r²SCAN+rVV10 predicts that an unsupported (-101) nanosheet comprising 8 cationic layers of m-HfO2 (P21/c) (adsorbate density 5 H2O/35 Å² on each face) (remark: not checked against measurements; some molecules are loosely bound and turn easily; sensitive to the arrangement of H) has a magnitude of the difference between its faces' vacuum levels of 0.10 eV and a change in ionisation energy from the bare film (from the bulk band edge, mean of both faces) of -1.02 eV.